Task: estimate the PBE+D3(BJ) result for HfSeTe (P3m1).
Answer: mean density of states in a window of roughly ±0.4 eV centred on E_F 0.223 states/eV per atom

Q: What does DFT-PBE give for a neutral O vacancy (next to 2 Fe and 1 Sb) in FeSbO4 (F222) (36-atom cell, from the pure elements)?
A: The E_form is 2.6 eV.

Task: estimate the MACE-MPA-0+D3(BJ) (machine-learned potential) result for SnGeBi4Se8 (Cm).
Answer: bulk modulus 43 GPa

Q: What does r2SCAN+rVV10 give for Ni_Co⁰ in CoNi2S4 (I4_1/amd) (supercell of 28 atoms)?
A: The mean density of states in a window of roughly ±0.4 eV centred on E_F is 0.513 states/eV per atom.

Q: What does DFT-PBE give for a neutral Ge-on-I antisite (site 2 of 2) in TlGeI3 (Cmcm) (30-atom cell, from the pure elements) (remark: doubtful)?
A: The E_form is 2.8 eV.

Task: estimate the DFT-r2SCAN result for Hf_Sc (site 1 of 3) in Sc3InAlN5 (Cm) (1-in-9 replacement).
Answer: lattice constant a 9.951 Å, b 4.495 Å, c 7.012 Å, ⟨d_NN⟩ (dopant site, 6-fold coordination) 2.211 Å and relative variation of the volume per atom 0.147 %

Q: What does DFT-PBEsol give for Si6CGe5 (P3m1)?
A: The lattice constant a is 3.793 Å and the c is 18.65 Å.

Task: estimate the DFT-PBEsol result for Nb3Ni8 (C2/m) (remark: doubtful: it includes the strain energy of another functional's geometry).
Answer: formation energy per atom -0.3 eV per atom

Task: estimate the r2SCAN+D4 result for V_Zn⁰ (site 3 of 5) in Mg2Zn5O7 (R3m) (supercell of 42 atoms).
Answer: net spin magnetic moment per cell 1.986 μ_B and maximum local spin moment 0.356 μ_B

Q: What does PET-OMat-S (machine-learned potential) give for Pb substituting for Sc in ScBiO3 (R3c) (1 in 6)?
A: The substitution energy E_sub is 7.3 eV.

Q: What does DFT-PBEsol give for B_S in Ni2SeS (P3m1) (1-in-9 replacement)?
A: The lattice constant a is 3.484 Å, the c is 5.167 Å, the ⟨d_NN⟩ (dopant site, 6-fold coordination) is 2.001 Å and the relative variation of the volume per atom is -1.297 %.

Task: estimate the PET-OMat-S (machine-learned potential) result for Vac_V⁰ in Nb2VCN2 (I4/mmm) (30-atom host supercell, chemical potentials taken from the elemental phases).
Answer: E_form 1.6 eV

Q: What does DFT-PBEsol give for Ga_Ge in WGeSi (I4mm) (1-in-9 replacement)?
A: The lattice constant a is 3.254 Å, the c is 8.035 Å, the ⟨d_NN⟩ (dopant site, 10-fold coordination) is 2.675 Å and the relative variation of the volume per atom is 0.062 %.

Task: estimate the HSE06@PBE result for the (001) surface of rock-salt BaS (Fm-3m) (19.3 Å film).
Answer: theoretical electronic band gap 3.0 eV
Measurements on bulk BaS (NaCl type, Fm-3m) find a band gap of 3.81 eV (single crystal, 2 K, indirect, X conduction band to Gamma valence band).

Q: What does DFT-PBE give for V_Si⁰ in Hf5Si3 (P6_3/mcm) (supercell of 32 atoms)?
A: The mean radial shift ⟨Δr⟩ of the defect's first neighbours (negative if inward) is 0.000 Å and the largest displacement of a host atom is 0.104 Å.

Q: What does DFT-r2SCAN give for zirconium ruthenium phosphide (ZrRuP) (P31m)?
A: The mean density of states in a window of roughly ±0.4 eV centred on E_F is 0.488 states/eV per atom.

Task: estimate the WC result for CSi3 (R3m).
Answer: mean density of states in a window of roughly ±0.2 eV centred on E_F 0.221 states/eV per atom and Fermi-surface average of v_F 7.990 10⁵ m/s

Q: What does DFT-PBEsol give for the InGaTe5 (100) surface (I-4) (film 11.9 angstroms in thickness)?
A: The EA is 4.4 eV.

Task: estimate the LAK result for a neutral Al-on-Sc antisite (site 1 of 2) in Sc2GaAlO6 (R3) (40-atom cell, from the pure elements) (remark: doubtful: it includes the strain energy of another functional's geometry).
Answer: E_form 1.8 eV

Task: estimate the DFT-PBEsol result for Bi substituting for Re in MoReS2Te2 (Imm2) (1 in 4).
Answer: mean density of states in a window of roughly ±0.4 eV centred on E_F 0.437 states/eV per atom

Task: estimate the DFT-PBEsol result for Ni2AgSn (Fm-3m).
Answer: volume 14 Å^3/atom

Task: estimate the DFT-PBEsol result for the D022 titanium trialuminide (100) surface (film 5.7 angstroms in thickness).
Answer: WF 4.4 eV

Q: What does DFT-PBEsol give for the SrCaO2 (11-20) surface (P-6m2) (film 8.5 angstroms in thickness)?
A: The EA is 1.3 eV.

Q: What does revPBE give for the wurtzite cadmium telluride (10-10) surface (P6_3mc) (film 4.0 angstroms in thickness)?
A: The EA is 3.4 eV.
In the lab, CdTe (F-43m) shows an electron affinity of 4.28 eV (p-type).